DFT results

low-quartz SiO<sub>2</sub> (0001) surface capped with F at 9.7 atoms per nm², etch step (*O)2SiF2 + H2O(g) → (*O)SiF2(OH) + *OH (H2O breaking the Si-O back bond), 1.44 nm² cell by transition-state theory on RPBE//r²SCAN+rVV10 (remark: r2SCAN+rVV10 missed its lab check on barriers; a higher saddle may lie on the way) → log10 of the forward rate per vacant site (s⁻¹) from the gas at a reactant partial pressure of 1 Torr and 25 °C -20.4, log10 of the forward rate per vacant site (s⁻¹) from the gas at a reactant partial pressure of 1 Torr and 250 °C -10.8, log10 of the forward rate per vacant site (s⁻¹) from the gas at a reactant partial pressure of 1 Torr and 600 °C -5.6
chlorine-passivated germanium (111) surface, reaction SiH3(g) + Cl* → SiH3Cl(g) (abstraction by a radical) at a surface Ge atom, 1.25 nm² cell by HSE06-D3(BJ)//r²SCAN+rVV10 with a ωB97M-V cluster correction (remark: not checked against measurements) → adsorption energy before reaction, E(adsorbed) − E(separated) -0.18 eV, E(separated products) − E(separated reactants) -1.18 eV
Ga<sub>2</sub>Se<sub>3</sub> monolayer in the α-In<sub>2</sub>Se<sub>3</sub> structural family, in a form with sixfold metals and the middle anion centred (AbCaB), on the polar form's lattice by PBEsol (remark: not checked against measurements) → total energy minus that of the polar structure 355.42 meV per 5-atom cell
otherwise clean Si(001)-2×1, band of the Si-H stretch of SiH bonded to three Si (2 modes per cell) at the reacting site before the step H* + H* → H2(g) (at the two atoms of one dimer (Si-H and Si-H)), 2.4 nm² cell by r²SCAN+rVV10 → intensity-weighted ⟨ν̃_harm⟩ 2165 1/cm, anharmonic frequency (Morse estimate) 2085 1/cm, harmonic frequency of the deuterated isotopologue (D replacing H) 1558 1/cm
m-HfO<sub>2</sub>, S<sub>O</sub> center, threefold O site, neutral, S relaxed off the site, 1e20 defects/cm³, 300 K, relaxation-time approximation by PBEsol (partly with r²SCAN force constants) + T-matrix and Boltzmann transport (remark: the same calculation in r2SCAN missed its lab check; the host's anharmonic force constants fit less well than usual) → cut-off frequency below which phonon modes account for 50% of the lattice heat conduction 2.1 THz, cutoff phonon mean free path for 50% accumulation of κ<sub>lat</sub> 42 nm
α-Tl, r2SCAN structure by PBEsol + Boltzmann transport with a constant mean free path (remark: not checked against measurements) → orbital contribution to the transverse MR ratio (3-axis avg., B·λ = 100 T·nm) 1.4 %, orbital contribution to the transverse MR ratio (3-axis avg., B·λ = 1000 T·nm) 30 %, longitudinal Lorentz-force magnetoresistance Δρ/ρ<sub>0</sub> (three-axis mean, B × mean free path = 100 T nm) 0.66 %, longitudinal Lorentz-force magnetoresistance Δρ/ρ<sub>0</sub> (three-axis mean, B × mean free path = 1000 T nm) 12 %
surface reaction cyclo[CH<sub>2</sub>CH<sub>2</sub>CH<sub>2</sub>CH<sub>2</sub>CHCH](ads) → cyclo[CH<sub>2</sub>CH<sub>2</sub>CH<sub>2</sub>CHCHCH](ads) + H(ads) on Cu(111) by harmonic transition-state theory on optB88-vdW//rev-vdW-DF2 (remark: the same calculation in rev-vdW-DF2 missed its lab check on barriers) → log10 k<sub>f</sub>(200 °C) in s⁻¹ 1.4, log10 k<sub>f</sub>(300 °C) in s⁻¹ 3.3, log10 k<sub>f</sub>(400 °C) in s⁻¹ 4.7, log10 of the reverse rate constant in s⁻¹ at 300 °C, per site at unit coverages 8.7, log10 of the reactive uptake coefficient per gas-surface collision at T = 300 °C -6.8
surface step N<sub>2</sub>H<sub>4</sub>* + Br* → NH<sub>2</sub>NH* + HBr* on the (111) face of molybdenum by rev-vdW-DF2 → N-H separation at the saddle point for the dissociating bond 2.13 Å, transition-state H–Br distance for the bond being formed 1.47 Å, TS imaginary mode frequency with a frozen slab (absolute value) 423 1/cm, transition-state net Bader charge of the adsorbate -0.58 e, ZPE correction to the forward barrier -0.18 eV
Ba<sub>2</sub>Cd<sub>3</sub>Bi<sub>4</sub> in Cmce, r2SCAN structure, axes a < c < b by r²SCAN (remark: without dispersion, so weakly bound layers or chains may lie too far apart) → specific Sharvin conductance, (001) plane 0.132 ×10¹⁵ S/m², specific Sharvin conductance, (100) plane 0.290 ×10¹⁵ S/m², specific Sharvin conductance, (010) plane 0.0849 ×10¹⁵ S/m², specific Sharvin conductance, (110) plane 0.272 ×10¹⁵ S/m², specific Sharvin conductance, (101) plane 0.253 ×10¹⁵ S/m², specific Sharvin conductance, (011) plane 0.125 ×10¹⁵ S/m²
amorphous InGaZnO4 of low density (5.24 g/cm³), In atom (neighbours O at 2.08, 2.12, 2.12, 2.16 and 2.28 Å; nearest metal In at 3.15 Å; 4.24 Å from the defect) at an O vacancy (charge +1; the missing O was bonded to 2 Ga and 1 Zn; nearest metals Ga at 1.8 Å, Ga at 1.8 Å, Zn at 2.2 Å, Ga at 3.2 Å and In at 3.4 Å) by r²SCAN (remark: a learned potential made the glass; this form is never the stable one in HSE06) → s-projected atomic spin population (PAW sphere) 0.003 electrons, p component of the local spin magnetization in the PAW sphere 0.003 electrons, d spin density integrated over the atom's PAW sphere 0.001 electrons
aqueous reaction with reactants SiH<sub>2</sub>(CH<sub>3</sub>)(SiH<sub>2</sub>OH) and H<sub>2</sub>O<sub>2</sub> and products SiH<sub>2</sub>(CH<sub>3</sub>)(OSiH<sub>2</sub>OH) and H<sub>2</sub>O, undissociated molecules at 1 mol/L in pure water, no explicit solvent by ωB97M-V/SMD//B3LYP-D4 (remark: checked against only a few measurements) → free energy of reaction ΔG<sub>r</sub> (T = 25 °C) -550.2 kJ mol⁻¹, reaction energy (electronic, no ZPE or thermal corrections) -566.6 kJ mol⁻¹
amorphous mixed oxide of indium, gallium and zinc in the atomic proportions 1:1:4, Ga atom (bonded to 5 O; 3.67 Å from the defect) at an O vacancy holding one H (charge +1; as H on metal; the missing O was bonded to 1 In and 3 Zn; nearest metals Zn at 1.9 Å, Zn at 1.9 Å, Zn at 1.9 Å, In at 2.4 Å and Zn at 3.4 Å) by LAK on r²SCAN geometries (remark: such values missed their lab check; a learned potential made the glass) → ⁷¹Ga NMR quadrupolar coupling parameter C_Q -12.9 MHz
SiBr<sub>4</sub>/NiSi(010), clean surface, Pnma setting (b shortest), coverage 0.89 per nm², reacted: split into SiBr3 (on Ni and Si) and Br (on Si), 1 Br-Si bond opened by r²SCAN+rVV10 (remark: not checked against measurements; the thin slab distorts; the surface is metastable, as it has a lower form; other products may be lower) → reactive adsorption energy from the gas (negative if exothermic) -2.57 eV
a free-standing (111) film of 2 cation layers cut from monoclinic (P21/c) Hf0.5Zr0.5O2, Hf and Zr in alternate planes, in-plane lattice relaxed, with areas as cut, bare by PBEsol on r²SCAN+rVV10 geometries (remark: not checked against measurements; the film left that phase as it relaxed, and what it became depends on the search) → surface excess energy per unit area relative to the parent crystal, averaged over both sides 0.869 J m⁻², relative energy ΔE referenced to monoclinic P21/c bulk 664.3 meV per cation, absolute vacuum-level difference between the two surfaces 0.00 eV
Li<sub>2</sub>LaTa<sub>2</sub>O<sub>7</sub> in I4/mmm, r2SCAN structure by LAK + Boltzmann transport with a constant mean free path (remark: not checked against measurements) → orbital contribution to the transverse MR ratio (3-axis avg., B·λ = 100 T·nm) 0.57 %, orbital contribution to the transverse MR ratio (3-axis avg., B·λ = 1000 T·nm) 27 %, longitudinal Lorentz-force magnetoresistance Δρ/ρ<sub>0</sub> (three-axis mean, B × mean free path = 100 T nm) 0.63 %, longitudinal Lorentz-force magnetoresistance Δρ/ρ<sub>0</sub> (three-axis mean, B × mean free path = 1000 T nm) 23 %
rock-salt ScS in Fm-3m, r2SCAN structure by LAK + Boltzmann transport with a constant mean free path (remark: not checked against measurements) → orbital contribution to the transverse MR ratio (3-axis avg., B·λ = 100 T·nm) 0.77 %, orbital contribution to the transverse MR ratio (3-axis avg., B·λ = 1000 T·nm) 11 %, longitudinal Lorentz-force magnetoresistance Δρ/ρ<sub>0</sub> (three-axis mean, B × mean free path = 100 T nm) 0.51 %, longitudinal Lorentz-force magnetoresistance Δρ/ρ<sub>0</sub> (three-axis mean, B × mean free path = 1000 T nm) 4.0 %
amorphous Al<sub>2</sub>O<sub>3</sub> with 7.2×10¹⁴ OH/cm², Mo(CO)6 adsorbed on a full inhibitor layer of pyridine (bound by pyridine → pyridine*; 0.9 per nm²), 1.11 nm² cell, gas at 10 Pa by transition-state theory on r²SCAN+rVV10 (remark: not checked against measurements; one patch of a glass that a learned potential made; the slab has a lower form; with estimated vibrations) → log10(θ) at adsorption-desorption equilibrium for the intact molecule, 250 °C, reactions ignored -4.8
first transition state in the aqueous cleavage of the Si-O bond of Si(OSiH3)2(NH2)-OSiH3 (a cluster model of silicon oxynitride) by HF2⁻, 3 further explicit waters, etchant at 1 mol/L, associative path; at this point: Si-F forms by ωB97M-V/SMD//B3LYP-D4 → bond order (Wiberg) of the Si–O linkage to the departing fragment 0.77, IAO atomic charge at the Si centre 1.91 e, IAO charge q(O) of the leaving atom -1.00 e, Wiberg bond index of the forming Si–F bond 0.15
a-GaZnO (Ga:Zn = 1:1), O atom (bonded to 2 Ga and 1 Zn; 3.27 Å from the defect) at an O vacancy holding one H (charge +1; as H on metal; the missing O was bonded to 1 Ga and 3 Zn; nearest metals Zn at 1.7 Å, Zn at 1.8 Å, Zn at 2.6 Å, Ga at 3.2 Å and Ga at 3.2 Å) by r²SCAN (remark: not checked against measurements; a learned potential made the glass; includes a lasting rearrangement of the glass; without the cell's charged background, about 0.2 eV higher per unit of positive charge; with the core hole its sign may differ) → initial-state chemical shift of the O 1s binding energy from its mean in the defect-free film 0.51 eV, initial-state contribution to the O 1s binding energy shift, referenced to the same atom with no defect present 0.20 eV
Pb-doped tetragonal (P42/nmc) HfO<sub>2</sub> with Pb on 3.12% of cation sites and compensating vacancies on 1.56% of O sites, stress-free, one quasi-random Hf31PbO63 cell by HSE06 (remark: not checked against measurements; the tetragonal cell is distorted, and is tetragonal only on average) → calculated energy gap (counting any defect levels) 5.0 eV
MgCuSn in F-43m by r²SCAN (remark: not checked against measurements) → λ<sub>ep</sub> 0.277, transport e-ph coupling strength λ<sub>tr</sub> 0.259, Allen-Dynes logarithmic average phonon frequency 15.7 meV
single Zn adatom on clean AlN(10-10), unreacted with the surface by r²SCAN+rVV10 (remark: this method missed its lab check) → atomic binding energy to the surface, referenced to the atom in vacuum (positive if bound) 1.08 eV
Zr(NMe2)4 adsorbed on W(110), with half a layer of O in threefold hollows (2×1), coverage 0.88 per nm², intact by r²SCAN+rVV10 (remark: partly dissociated, with a bond stretched by over 18%) → surface distortion energy 0.80 eV, molecular deformation energy on adsorption 2.89 eV, adsorbate-surface interaction energy relative to the deformed fragments -6.79 eV, nonlocal correlation contribution to the adsorption energy (dispersion) -1.41 eV
the reaction CCCCC* → CCC* + C2* on Si-terminated IrSi(011) (axes b < a < c) by harmonic transition-state theory on RPBE//rev-vdW-DF2 → log10 k<sub>f</sub>(200 °C) in s⁻¹ -2.7, log10 k<sub>f</sub>(300 °C) in s⁻¹ -0.1, log10 k<sub>f</sub>(400 °C) in s⁻¹ 1.8, log10 of the reverse rate constant in s⁻¹ at 300 °C, per site at unit coverages 4.3